Relaxed structures from a DFT study of Ta on Nb's site at the 1/2⟨111⟩ 71° mixed dislocation in Nb (Im-3m)

They can include metastable forms and reference structures, such as a clean host or a free molecule. Learned potentials proposed many of the starting structures, and made any amorphous part.

The defect in the dipole's cell (Nb413Ta), relaxed in PBEsol with the first 225 atoms held:
414
Lattice="30.7444 0 -0.4724 1.2565 27.8429 0.4441 0 0 8.5031" pbc="T T T"
Nb 22.261 0.869 -0.158
Nb 30.589 0.987 -0.059
Nb 26.394 3.085 -0.128
Nb 18.149 3.307 -0.14
Nb 18.396 7.866 -0.108
Nb 14.752 10.514 -0.018
Nb 10.872 8.431 0.123
Nb 10.966 13.136 0.099
Nb 14.827 15.341 0.065
Nb 19.083 22.246 0.083
Nb 19.292 26.697 0.184
Nb 3.998 3.44 0.402
Nb 8.165 5.905 0.442
Nb 27.678 26.411 0.353
Nb 8.289 1.437 0.559
Nb 16.674 1.158 0.729
Nb 12.51 3.631 0.707
Nb 25.028 0.812 0.815
Nb 20.915 3.177 0.809
Nb 29.146 3.159 0.826
Nb 16.885 5.607 0.83
Nb 13.279 8.176 0.956
Nb 13.538 13.018 1
Nb 9.66 15.501 1.049
Nb 13.57 17.788 1.04
Nb 9.613 20.188 1.047
Nb 5.512 22.385 1.038
Nb 13.65 22.444 1.043
Nb 9.574 24.763 1.041
Nb 5.377 26.858 0.972
Nb 9.675 10.825 1.059
Nb 17.818 24.546 1.054
Nb 13.706 26.983 1.07
Nb 22.105 26.534 1.169
Nb 2.664 1.147 1.396
Nb 6.842 3.615 1.421
Nb 30.477 26.536 1.359
Nb 11.069 1.441 1.576
Nb 19.48 0.996 1.702
Nb 15.344 3.463 1.724
Nb 11.181 5.919 1.677
Nb 27.798 0.863 1.791
Nb 23.657 3.092 1.754
Nb 19.61 5.498 1.765
Nb 15.797 7.991 1.822
Nb 12.248 10.722 1.935
Nb 16.075 12.85 1.887
Nb 8.502 8.416 1.996
Nb 8.373 13.119 2.012
Nb 12.254 15.465 1.982
Nb 16.162 17.668 1.966
Nb 8.328 17.838 1.99
Nb 12.283 20.17 1.993
Nb 16.358 22.355 1.983
Nb 8.236 22.465 1.99
Nb 20.622 24.391 2.023
Nb 4.041 24.561 1.959
Nb 12.312 24.758 1.993
Nb 16.486 26.857 2.045
Nb 8.168 26.983 1.956
Nb 24.898 26.41 2.17
Nb 1.182 3.284 2.259
Nb 5.244 5.707 2.257
Nb 5.489 1.309 2.388
Nb 9.678 3.696 2.482
Nb 13.861 1.32 2.578
Nb 22.261 0.869 2.677
Nb 26.394 3.085 2.706
Nb 18.149 3.307 2.694
Nb 14.103 5.736 2.703
Nb 18.396 7.866 2.727
Nb 30.589 0.987 2.775
Nb 14.752 10.515 2.816
Nb 2.558 26.698 2.823
Nb 10.966 13.136 2.933
Nb 14.827 15.341 2.9
Nb 10.952 17.855 2.938
Nb 6.943 20.136 2.934
Nb 14.94 20.092 2.929
Nb 19.083 22.246 2.917
Nb 10.946 22.489 2.937
Nb 6.821 24.687 2.921
Nb 15.053 24.675 2.938
Nb 10.939 27.037 2.932
Nb 10.872 8.432 2.958
Nb 19.292 26.697 3.019
Nb 3.998 3.44 3.236
Nb 27.678 26.411 3.187
Nb 8.165 5.905 3.276
Nb 8.289 1.437 3.393
Nb 12.509 3.631 3.541
Nb 25.028 0.812 3.649
Nb 16.674 1.158 3.563
Nb 20.915 3.177 3.643
Nb 29.146 3.159 3.66
Nb 16.885 5.607 3.665
Nb 13.28 8.177 3.79
Nb 13.538 13.018 3.834
Nb 5.377 26.858 3.806
Nb 9.676 10.825 3.894
Nb 9.66 15.501 3.884
Nb 13.57 17.788 3.875
Nb 9.613 20.188 3.881
Nb 5.512 22.385 3.873
Nb 13.65 22.444 3.878
Nb 17.818 24.546 3.888
Nb 9.574 24.763 3.875
Nb 13.706 26.983 3.904
Nb 22.105 26.534 4.003
Nb 2.664 1.147 4.23
Nb 30.477 26.536 4.193
Nb 6.842 3.615 4.256
Nb 11.069 1.441 4.411
Nb 19.48 0.996 4.537
Nb 11.181 5.919 4.512
Nb 27.798 0.863 4.625
Nb 23.656 3.092 4.588
Nb 15.344 3.463 4.558
Nb 19.61 5.498 4.599
Nb 15.797 7.991 4.657
Nb 16.075 12.85 4.722
Nb 8.502 8.416 4.83
Nb 12.248 10.722 4.769
Nb 8.373 13.119 4.846
Nb 12.254 15.465 4.816
Nb 16.162 17.668 4.8
Nb 8.328 17.838 4.824
Nb 12.283 20.17 4.828
Nb 16.358 22.355 4.817
Nb 8.236 22.465 4.825
Nb 4.041 24.561 4.794
Nb 12.312 24.758 4.828
Nb 8.168 26.983 4.79
Nb 20.622 24.391 4.857
Nb 16.486 26.857 4.879
Nb 24.898 26.41 5.004
Nb 1.182 3.284 5.094
Nb 5.244 5.707 5.091
Nb 5.489 1.309 5.222
Nb 9.678 3.696 5.316
Nb 13.861 1.319 5.412
Nb 22.261 0.869 5.511
Nb 26.393 3.085 5.54
Nb 18.149 3.307 5.528
Nb 14.103 5.736 5.537
Nb 30.589 0.987 5.609
Nb 18.396 7.866 5.561
Nb 14.752 10.514 5.65
Nb 14.827 15.341 5.734
Nb 2.558 26.697 5.657
Nb 10.872 8.432 5.792
Nb 10.966 13.136 5.768
Nb 10.952 17.856 5.772
Nb 6.943 20.136 5.768
Nb 14.94 20.092 5.763
Nb 19.083 22.246 5.752
Nb 10.947 22.489 5.772
Nb 6.821 24.687 5.755
Nb 15.053 24.675 5.772
Nb 10.939 27.037 5.767
Nb 19.292 26.697 5.853
Nb 27.678 26.411 6.021
Nb 3.998 3.44 6.071
Nb 8.165 5.905 6.11
Nb 8.289 1.437 6.228
Nb 16.674 1.158 6.397
Nb 12.51 3.63 6.376
Nb 25.028 0.812 6.483
Nb 20.914 3.177 6.478
Nb 29.146 3.159 6.495
Nb 16.885 5.607 6.499
Nb 13.28 8.177 6.625
Nb 5.377 26.858 6.64
Nb 9.676 10.825 6.728
Nb 13.538 13.018 6.668
Nb 9.66 15.502 6.718
Nb 13.57 17.788 6.709
Nb 9.613 20.188 6.715
Nb 5.512 22.385 6.707
Nb 13.65 22.444 6.712
Nb 17.818 24.546 6.722
Nb 9.574 24.763 6.71
Nb 13.706 26.983 6.739
Nb 22.105 26.534 6.838
Nb 30.477 26.536 7.027
Nb 2.664 1.147 7.064
Nb 6.842 3.615 7.09
Nb 11.069 1.441 7.245
Nb 11.181 5.919 7.346
Nb 19.48 0.996 7.371
Nb 23.656 3.092 7.422
Nb 15.344 3.463 7.393
Nb 19.61 5.498 7.433
Nb 27.798 0.863 7.459
Nb 15.797 7.991 7.491
Nb 12.248 10.722 7.603
Nb 16.075 12.85 7.556
Nb 16.162 17.668 7.634
Nb 4.041 24.561 7.628
Nb 8.168 26.983 7.624
Nb 8.502 8.416 7.665
Nb 8.373 13.119 7.68
Nb 12.254 15.465 7.651
Nb 8.328 17.838 7.658
Nb 12.283 20.17 7.662
Nb 16.358 22.355 7.652
Nb 8.236 22.465 7.659
Nb 20.622 24.391 7.691
Nb 12.312 24.758 7.662
Nb 16.486 26.857 7.713
Nb 24.898 26.41 7.838
Nb 1.182 3.284 7.928
Nb 5.244 5.707 7.926
Nb 5.489 1.31 8.056
Nb 13.861 1.32 8.246
Nb 9.678 3.696 8.15
Nb 14.103 5.736 8.371
Nb 2.558 26.698 8.491
Nb 10.952 17.855 8.606
Nb 6.943 20.136 8.602
Nb 14.94 20.092 8.598
Nb 10.947 22.489 8.606
Nb 6.821 24.687 8.589
Nb 15.053 24.675 8.607
Nb 10.939 27.037 8.601
Nb 30.187 14.877 -0.195
Nb 22.32 5.407 -0.131
Nb 30.457 5.461 -0.127
Nb 26.358 7.661 -0.136
Nb 22.404 10.064 -0.129
Nb 30.255 10.108 -0.137
Nb 26.312 12.346 -0.14
Nb 18.601 12.675 -0.056
Nb 22.435 14.836 -0.086
Nb 18.714 17.519 0.042
Nb 7.106 10.689 0.186
Nb 3.266 12.768 0.235
Nb 23.456 24.223 0.204
Nb 3.558 7.94 0.307
Nb 27.796 21.939 0.467
Nb 28.866 17.144 0.722
Nb 25.023 5.361 0.809
Nb 29.027 7.71 0.811
Nb 21.032 7.76 0.817
Nb 25.02 9.995 0.808
Nb 28.903 12.427 0.785
Nb 21.147 12.513 0.846
Nb 25.016 14.715 0.803
Nb 25.106 19.426 0.792
Nb 17.26 10.335 0.871
Nb 21.224 17.342 0.932
Nb 17.372 15.18 0.969
Nb 17.576 19.986 1.021
Nb 21.862 22.118 1.043
Nb 1.223 24.404 0.982
Nb 5.804 12.966 1.114
Nb 5.719 17.738 1.05
Nb 1.671 19.904 1.079
Nb 6.089 8.136 1.177
Nb 1.97 15.075 1.154
Nb 2.453 5.571 1.292
Nb 2.083 10.259 1.252
Nb 26.288 24.153 1.263
Nb 30.722 22.137 1.488
Nb 31.373 17.39 1.607
Nb 27.603 14.729 1.739
Nb 27.733 5.383 1.756
Nb 23.688 7.681 1.752
Nb 27.647 10.012 1.753
Nb 19.812 10.186 1.781
Nb 23.72 12.389 1.761
Nb 23.726 17.132 1.812
Nb 27.478 19.424 1.751
Nb 19.9 15.005 1.86
Nb 20.176 19.863 1.927
Nb 4.504 15.269 2.04
Nb 4.288 20.036 1.994
Nb 4.602 10.455 2.143
Nb 24.779 21.935 2.065
Nb 0.938 7.81 2.225
Nb 0.728 12.573 2.18
Nb 29.123 24.229 2.323
Nb 30.175 14.877 2.638
Nb 29.886 19.705 2.573
Nb 22.32 5.407 2.703
Nb 30.457 5.462 2.708
Nb 26.357 7.661 2.699
Nb 22.404 10.065 2.705
Nb 30.254 10.108 2.695
Nb 26.314 12.347 2.696
Nb 22.437 14.836 2.745
Nb 26.297 17.023 2.691
Nb 18.602 12.675 2.778
Nb 22.698 19.681 2.795
Nb 18.715 17.519 2.876
Nb 2.77 22.274 2.927
Nb 7.106 10.689 3.02
Nb 7.069 15.429 2.952
Nb 3.148 17.584 2.968
Nb 23.456 24.223 3.038
Nb 3.557 7.941 3.141
Nb 3.265 12.769 3.069
Nb 27.796 21.937 3.301
Nb 25.023 5.361 3.643
Nb 29.027 7.711 3.645
Nb 25.021 9.995 3.642
Nb 28.906 12.414 3.625
Nb 25.004 14.714 3.642
Nb 28.869 17.153 3.562
Nb 25.109 19.423 3.625
Nb 21.032 7.76 3.651
Nb 17.26 10.335 3.706
Nb 21.147 12.513 3.68
Nb 17.373 15.18 3.803
Nb 21.224 17.341 3.766
Nb 1.223 24.404 3.816
Nb 5.803 12.966 3.949
Nb 5.717 17.738 3.884
Nb 1.671 19.904 3.913
Nb 17.576 19.987 3.855
Nb 21.862 22.118 3.878
Nb 6.089 8.137 4.011
Nb 1.967 15.075 3.988
Nb 2.453 5.571 4.126
Nb 2.082 10.26 4.086
Nb 26.288 24.152 4.097
Nb 30.722 22.138 4.323
Nb 31.373 17.385 4.442
Nb 27.733 5.382 4.59
Nb 23.688 7.682 4.587
Nb 27.643 10.011 4.59
Nb 19.812 10.185 4.615
Nb 23.721 12.385 4.597
Nb 27.599 14.725 4.564
Nb 23.726 17.134 4.647
Nb 27.478 19.422 4.588
Nb 19.899 15.005 4.694
Nb 20.176 19.863 4.761
Nb 4.288 20.036 4.828
Nb 4.503 15.269 4.875
Nb 24.779 21.934 4.9
Nb 4.602 10.455 4.977
Nb 0.729 12.575 5.014
Nb 0.939 7.809 5.06
Nb 29.122 24.23 5.157
Nb 29.887 19.705 5.407
Nb 22.319 5.407 5.537
Nb 30.457 5.461 5.542
Nb 26.358 7.661 5.533
Nb 22.403 10.064 5.539
Nb 30.256 10.105 5.529
Nb 26.318 12.357 5.537
Nb 30.164 14.874 5.477
Nb 26.299 17.012 5.53
Nb 18.602 12.674 5.612
Nb 22.433 14.837 5.579
Nb 22.697 19.681 5.629
Nb 18.714 17.519 5.71
Nb 7.069 15.429 5.786
Nb 3.148 17.584 5.802
Nb 2.77 22.274 5.762
Nb 7.106 10.689 5.855
Nb 3.266 12.768 5.903
Nb 23.456 24.223 5.872
Nb 3.557 7.941 5.976
Nb 27.796 21.938 6.135
Nb 28.871 17.153 6.398
Nb 25.023 5.361 6.478
Nb 29.028 7.71 6.48
Nb 21.032 7.76 6.486
Nb 25.021 9.997 6.474
Nb 17.26 10.335 6.54
Nb 28.912 12.41 6.46
Nb 21.146 12.513 6.514
Nb 24.993 14.714 6.476
Nb 25.107 19.422 6.457
Nb 17.373 15.18 6.638
Nb 21.223 17.342 6.6
Nb 5.718 17.738 6.719
Nb 1.671 19.903 6.748
Nb 17.576 19.987 6.689
Nb 21.862 22.118 6.712
Nb 1.223 24.404 6.651
Nb 6.089 8.137 6.845
Nb 5.804 12.967 6.783
Nb 1.968 15.074 6.818
Nb 2.083 10.259 6.921
Nb 26.288 24.153 6.931
Nb 2.453 5.571 6.96
Nb 30.721 22.137 7.157
Nb 31.377 17.387 7.276
Nb 27.733 5.383 7.424
Nb 23.688 7.681 7.421
Nb 27.646 10.01 7.423
Nb 19.812 10.186 7.449
Nb 23.717 12.386 7.43
Ta 27.6 14.727 7.403
Nb 27.476 19.426 7.42
Nb 19.899 15.005 7.529
Nb 23.723 17.134 7.481
Nb 20.176 19.863 7.595
Nb 4.503 15.269 7.71
Nb 4.288 20.036 7.662
Nb 24.78 21.935 7.734
Nb 4.602 10.455 7.811
Nb 0.734 12.572 7.849
Nb 0.939 7.809 7.894
Nb 29.123 24.23 7.992
Nb 29.886 19.703 8.243
Nb 26.292 17.029 8.359
Nb 22.697 19.681 8.463
Nb 7.068 15.429 8.62
Nb 3.149 17.585 8.637
Nb 2.77 22.274 8.596

The defect in the dipole's cell (Nb413Ta), relaxed in PBEsol with the first 225 atoms held:
414
Lattice="30.7444 0 -0.4724 1.2565 27.8429 0.4441 0 0 8.5031" pbc="T T T"
Nb 22.261 0.869 -0.158
Nb 30.589 0.987 -0.059
Nb 26.394 3.085 -0.128
Nb 18.149 3.307 -0.14
Nb 22.319 5.407 -0.131
Nb 30.457 5.461 -0.126
Nb 18.396 7.866 -0.108
Nb 14.752 10.514 -0.018
Nb 10.872 8.431 0.123
Nb 10.966 13.136 0.099
Nb 14.827 15.341 0.065
Nb 19.292 26.697 0.184
Nb 3.998 3.44 0.402
Nb 8.165 5.905 0.442
Nb 8.289 1.437 0.559
Nb 16.674 1.158 0.729
Nb 12.51 3.631 0.707
Nb 25.028 0.812 0.815
Nb 20.915 3.177 0.809
Nb 29.146 3.159 0.826
Nb 25.023 5.361 0.81
Nb 16.885 5.607 0.83
Nb 21.031 7.76 0.818
Nb 17.26 10.335 0.872
Nb 13.279 8.176 0.956
Nb 13.538 13.018 1
Nb 17.373 15.18 0.97
Nb 9.66 15.501 1.049
Nb 13.57 17.788 1.04
Nb 17.576 19.987 1.021
Nb 9.613 20.188 1.047
Nb 13.65 22.444 1.043
Nb 9.574 24.763 1.041
Nb 5.377 26.858 0.972
Nb 9.675 10.825 1.059
Nb 17.818 24.546 1.054
Nb 13.706 26.983 1.07
Nb 6.088 8.137 1.176
Nb 22.105 26.534 1.169
Nb 2.453 5.571 1.292
Nb 2.664 1.147 1.396
Nb 6.842 3.615 1.421
Nb 11.069 1.441 1.576
Nb 19.48 0.996 1.702
Nb 15.344 3.463 1.724
Nb 11.181 5.919 1.677
Nb 27.798 0.863 1.791
Nb 23.657 3.092 1.754
Nb 27.733 5.382 1.756
Nb 19.61 5.498 1.765
Nb 15.797 7.991 1.822
Nb 19.812 10.186 1.781
Nb 12.248 10.722 1.935
Nb 16.075 12.85 1.887
Nb 8.502 8.416 1.996
Nb 12.254 15.465 1.982
Nb 16.162 17.668 1.966
Nb 12.283 20.17 1.993
Nb 16.358 22.355 1.983
Nb 8.236 22.465 1.99
Nb 12.312 24.758 1.993
Nb 16.486 26.857 2.045
Nb 8.168 26.983 1.956
Nb 1.182 3.284 2.259
Nb 5.244 5.707 2.257
Nb 5.489 1.309 2.388
Nb 9.678 3.696 2.482
Nb 13.861 1.32 2.578
Nb 22.261 0.869 2.677
Nb 26.394 3.085 2.706
Nb 18.149 3.307 2.694
Nb 22.319 5.407 2.704
Nb 30.457 5.461 2.708
Nb 14.103 5.736 2.703
Nb 18.396 7.866 2.727
Nb 30.589 0.987 2.775
Nb 14.752 10.515 2.816
Nb 10.966 13.136 2.933
Nb 14.827 15.341 2.9
Nb 10.952 17.855 2.938
Nb 14.94 20.092 2.929
Nb 10.946 22.489 2.937
Nb 6.821 24.687 2.921
Nb 15.053 24.675 2.938
Nb 10.939 27.037 2.932
Nb 10.872 8.432 2.958
Nb 19.292 26.697 3.019
Nb 3.998 3.44 3.236
Nb 8.165 5.905 3.276
Nb 8.289 1.437 3.393
Nb 12.509 3.631 3.541
Nb 25.028 0.812 3.649
Nb 16.674 1.158 3.563
Nb 20.915 3.177 3.643
Nb 25.023 5.361 3.644
Nb 29.146 3.159 3.66
Nb 16.885 5.607 3.665
Nb 21.031 7.76 3.652
Nb 17.26 10.335 3.706
Nb 13.28 8.177 3.79
Nb 13.538 13.018 3.834
Nb 17.373 15.18 3.804
Nb 5.377 26.858 3.806
Nb 9.676 10.825 3.894
Nb 9.66 15.501 3.884
Nb 13.57 17.788 3.875
Nb 17.576 19.987 3.855
Nb 9.613 20.188 3.881
Nb 13.65 22.444 3.878
Nb 17.818 24.546 3.888
Nb 9.574 24.763 3.875
Nb 13.706 26.983 3.904
Nb 6.088 8.137 4.011
Nb 22.105 26.534 4.003
Nb 2.453 5.571 4.126
Nb 2.664 1.147 4.23
Nb 6.842 3.615 4.256
Nb 11.069 1.441 4.411
Nb 19.48 0.996 4.537
Nb 11.181 5.919 4.512
Nb 27.798 0.863 4.625
Nb 23.656 3.092 4.588
Nb 15.344 3.463 4.558
Nb 27.733 5.382 4.591
Nb 19.61 5.498 4.599
Nb 19.812 10.186 4.616
Nb 15.797 7.991 4.657
Nb 16.075 12.85 4.722
Nb 8.502 8.416 4.83
Nb 12.248 10.722 4.769
Nb 12.254 15.465 4.816
Nb 16.162 17.668 4.8
Nb 12.283 20.17 4.828
Nb 16.358 22.355 4.817
Nb 8.236 22.465 4.825
Nb 12.312 24.758 4.828
Nb 8.168 26.983 4.79
Nb 16.486 26.857 4.879
Nb 1.182 3.284 5.094
Nb 5.244 5.707 5.091
Nb 5.489 1.309 5.222
Nb 9.678 3.696 5.316
Nb 13.861 1.319 5.412
Nb 22.261 0.869 5.511
Nb 26.393 3.085 5.54
Nb 18.149 3.307 5.528
Nb 22.319 5.407 5.538
Nb 30.457 5.461 5.543
Nb 14.103 5.736 5.537
Nb 30.589 0.987 5.609
Nb 18.396 7.866 5.561
Nb 14.752 10.514 5.65
Nb 14.827 15.341 5.734
Nb 10.872 8.432 5.792
Nb 10.966 13.136 5.768
Nb 10.952 17.856 5.772
Nb 14.94 20.092 5.763
Nb 10.947 22.489 5.772
Nb 6.821 24.687 5.755
Nb 15.053 24.675 5.772
Nb 10.939 27.037 5.767
Nb 19.292 26.697 5.853
Nb 3.998 3.44 6.071
Nb 8.165 5.905 6.11
Nb 8.289 1.437 6.228
Nb 16.674 1.158 6.397
Nb 12.51 3.63 6.376
Nb 25.028 0.812 6.483
Nb 20.914 3.177 6.478
Nb 29.146 3.159 6.495
Nb 25.023 5.361 6.478
Nb 16.885 5.607 6.499
Nb 21.031 7.76 6.487
Nb 17.26 10.335 6.54
Nb 13.28 8.177 6.625
Nb 17.373 15.18 6.638
Nb 5.377 26.858 6.64
Nb 9.676 10.825 6.728
Nb 13.538 13.018 6.668
Nb 9.66 15.502 6.718
Nb 13.57 17.788 6.709
Nb 17.576 19.987 6.69
Nb 9.613 20.188 6.715
Nb 13.65 22.444 6.712
Nb 17.818 24.546 6.722
Nb 9.574 24.763 6.71
Nb 13.706 26.983 6.739
Nb 6.088 8.137 6.845
Nb 22.105 26.534 6.838
Nb 2.453 5.571 6.96
Nb 2.664 1.147 7.064
Nb 6.842 3.615 7.09
Nb 11.069 1.441 7.245
Nb 11.181 5.919 7.346
Nb 19.48 0.996 7.371
Nb 23.656 3.092 7.422
Nb 15.344 3.463 7.393
Nb 27.733 5.382 7.425
Nb 19.61 5.498 7.433
Nb 19.812 10.186 7.45
Nb 27.798 0.863 7.459
Nb 15.797 7.991 7.491
Nb 12.248 10.722 7.603
Nb 16.075 12.85 7.556
Nb 16.162 17.668 7.634
Nb 8.168 26.983 7.624
Nb 8.502 8.416 7.665
Nb 12.254 15.465 7.651
Nb 12.283 20.17 7.662
Nb 16.358 22.355 7.652
Nb 8.236 22.465 7.659
Nb 12.312 24.758 7.662
Nb 16.486 26.857 7.713
Nb 1.182 3.284 7.928
Nb 5.244 5.707 7.926
Nb 5.489 1.31 8.056
Nb 13.861 1.32 8.246
Nb 9.678 3.696 8.15
Nb 14.103 5.736 8.371
Nb 10.952 17.855 8.606
Nb 14.94 20.092 8.598
Nb 10.947 22.489 8.606
Nb 6.821 24.687 8.589
Nb 15.053 24.675 8.607
Nb 10.939 27.037 8.601
Nb 30.176 14.875 -0.207
Nb 26.359 7.661 -0.135
Nb 22.405 10.063 -0.129
Nb 30.255 10.109 -0.139
Nb 26.316 12.35 -0.141
Nb 18.602 12.674 -0.057
Nb 22.435 14.832 -0.089
Nb 18.713 17.518 0.041
Nb 19.084 22.247 0.083
Nb 7.105 10.689 0.186
Nb 3.265 12.769 0.233
Nb 23.459 24.221 0.205
Nb 3.557 7.941 0.306
Nb 27.678 26.411 0.354
Nb 27.808 21.945 0.469
Ta 28.861 17.162 0.726
Nb 29.028 7.711 0.812
Nb 25.022 9.995 0.808
Nb 28.907 12.42 0.791
Nb 21.148 12.511 0.846
Nb 25.005 14.713 0.81
Nb 25.088 19.417 0.787
Nb 21.22 17.337 0.929
Nb 21.867 22.117 1.044
Nb 5.512 22.384 1.039
Nb 1.225 24.404 0.982
Nb 5.803 12.966 1.113
Nb 5.718 17.737 1.05
Nb 1.673 19.904 1.079
Nb 1.971 15.076 1.152
Nb 2.081 10.26 1.251
Nb 26.291 24.154 1.265
Nb 30.478 26.536 1.359
Nb 30.725 22.136 1.494
Nb 31.389 17.393 1.613
Nb 27.601 14.733 1.73
Nb 23.688 7.681 1.753
Nb 27.646 10.012 1.755
Nb 23.722 12.386 1.762
Nb 23.722 17.127 1.813
Nb 27.457 19.444 1.753
Nb 19.899 15.003 1.859
Nb 20.173 19.862 1.924
Nb 8.373 13.118 2.011
Nb 4.504 15.268 2.04
Nb 8.327 17.837 1.99
Nb 4.289 20.036 1.994
Nb 20.623 24.39 2.023
Nb 4.041 24.561 1.96
Nb 4.601 10.455 2.142
Nb 24.793 21.93 2.071
Nb 0.938 7.81 2.225
Nb 0.727 12.578 2.179
Nb 24.898 26.41 2.17
Nb 29.126 24.232 2.325
Nb 30.169 14.893 2.624
Nb 29.88 19.701 2.566
Nb 26.359 7.661 2.699
Nb 22.404 10.064 2.705
Nb 30.254 10.109 2.695
Nb 26.316 12.349 2.695
Nb 22.436 14.832 2.746
Nb 26.304 17.027 2.678
Nb 18.601 12.674 2.778
Nb 22.69 19.676 2.79
Nb 2.558 26.698 2.823
Nb 18.712 17.518 2.875
Nb 6.943 20.136 2.934
Nb 19.084 22.247 2.917
Nb 2.772 22.274 2.928
Nb 7.105 10.688 3.02
Nb 7.068 15.429 2.952
Nb 3.15 17.584 2.969
Nb 23.459 24.221 3.039
Nb 3.557 7.941 3.141
Nb 3.265 12.769 3.067
Nb 27.678 26.411 3.188
Nb 27.809 21.947 3.307
Nb 29.028 7.711 3.646
Nb 25.021 9.994 3.642
Nb 28.908 12.422 3.625
Nb 25.009 14.716 3.643
Nb 28.869 17.164 3.565
Nb 25.094 19.415 3.623
Nb 21.148 12.511 3.68
Nb 21.22 17.337 3.764
Nb 1.225 24.405 3.817
Nb 5.803 12.966 3.948
Nb 5.718 17.738 3.884
Nb 1.667 19.907 3.913
Nb 21.867 22.117 3.878
Nb 5.512 22.385 3.874
Nb 1.966 15.075 3.986
Nb 2.081 10.262 4.085
Nb 26.291 24.154 4.1
Nb 30.479 26.536 4.194
Nb 30.724 22.138 4.325
Nb 31.375 17.391 4.445
Nb 23.688 7.68 4.587
Nb 27.645 10.012 4.59
Nb 23.722 12.385 4.597
Nb 27.602 14.731 4.566
Nb 23.723 17.127 4.644
Nb 27.465 19.436 4.587
Nb 19.9 15.003 4.694
Nb 8.373 13.118 4.846
Nb 8.328 17.837 4.825
Nb 20.174 19.862 4.759
Nb 4.288 20.036 4.829
Nb 4.041 24.561 4.794
Nb 4.502 15.27 4.874
Nb 24.79 21.931 4.905
Nb 20.624 24.39 4.857
Nb 4.601 10.456 4.976
Nb 0.726 12.577 5.011
Nb 24.898 26.41 5.005
Nb 0.938 7.811 5.059
Nb 29.126 24.232 5.16
Nb 29.882 19.709 5.405
Nb 26.359 7.661 5.533
Nb 22.405 10.063 5.539
Nb 30.254 10.11 5.529
Nb 26.316 12.348 5.529
Nb 30.172 14.879 5.463
Nb 26.293 17.024 5.515
Nb 18.602 12.674 5.612
Nb 22.437 14.833 5.58
Nb 22.691 19.675 5.624
Nb 18.713 17.518 5.709
Nb 2.558 26.698 5.657
Nb 7.067 15.429 5.786
Nb 3.146 17.585 5.803
Nb 6.943 20.136 5.768
Nb 19.084 22.247 5.751
Nb 2.771 22.274 5.762
Nb 7.105 10.689 5.854
Nb 3.264 12.77 5.902
Nb 23.458 24.222 5.874
Nb 3.557 7.941 5.975
Nb 27.679 26.411 6.022
Nb 27.803 21.941 6.142
Nb 28.865 17.156 6.389
Nb 29.028 7.711 6.48
Nb 25.022 9.994 6.477
Nb 28.904 12.42 6.461
Nb 21.148 12.511 6.514
Nb 25.009 14.711 6.478
Nb 25.099 19.42 6.457
Nb 21.22 17.337 6.598
Nb 5.718 17.738 6.719
Nb 1.669 19.903 6.749
Nb 21.866 22.117 6.712
Nb 5.512 22.385 6.708
Nb 1.225 24.405 6.652
Nb 5.803 12.967 6.782
Nb 1.966 15.077 6.82
Nb 2.081 10.261 6.92
Nb 26.29 24.153 6.933
Nb 30.478 26.535 7.028
Nb 30.725 22.137 7.16
Nb 31.364 17.389 7.284
Nb 23.688 7.68 7.422
Nb 27.646 10.011 7.424
Nb 23.721 12.384 7.431
Nb 27.604 14.739 7.406
Nb 27.469 19.422 7.428
Nb 19.899 15.003 7.528
Nb 23.721 17.128 7.477
Nb 20.173 19.862 7.592
Nb 4.041 24.561 7.628
Nb 8.373 13.119 7.68
Nb 4.503 15.269 7.708
Nb 8.328 17.837 7.659
Nb 4.288 20.036 7.662
Nb 24.788 21.932 7.738
Nb 20.623 24.39 7.691
Nb 4.601 10.456 7.81
Nb 0.728 12.574 7.845
Nb 24.898 26.41 7.839
Nb 0.938 7.81 7.893
Nb 29.126 24.231 7.994
Nb 29.881 19.707 8.242
Nb 26.28 17.023 8.35
Nb 22.686 19.675 8.457
Nb 2.558 26.698 8.492
Nb 7.068 15.429 8.62
Nb 3.149 17.585 8.633
Nb 6.943 20.136 8.603
Nb 2.772 22.273 8.597
